DFT results

Q: What does PBE give for In2GaAlAs4 (#111) (in the In2GaAlSb4 lattice) (remark: doubtful)?
A: The elastic stiffness constant C44 is 23.51 GPa, the ν_H is 0.019, the isotropic aggregate V_P is 3.297 km s⁻¹, the transverse acoustic velocity v_T in polycrystalline form is 2.308 km s⁻¹ and the Debye temperature (elastic) is 232.1 K.

Task: estimate the MACE-MPA-0 (machine-learned potential) result for CuCo2Ni (#123).
Answer: elastic stiffness constant C44 123.5 GPa, ν_H 0.291, isotropic aggregate V_P 5.924 km s⁻¹, transverse acoustic velocity v_T in polycrystalline form 3.216 km s⁻¹ and Debye temperature (elastic) 477.1 K

Task: estimate the r2SCAN+rVV10 result for BN (#187) (starting prototype: WC).
Answer: elastic stiffness constant C44 -319.9 GPa and energy relative to the P-6m2 phase 2726 meV atom⁻¹

Task: estimate the LDA result for Sr2TiMnO6 (P4/mmm) (remark: not the ground state).
Answer: elastic stiffness constant C44 122.7 GPa and maximum local spin moment 2.500 μ_B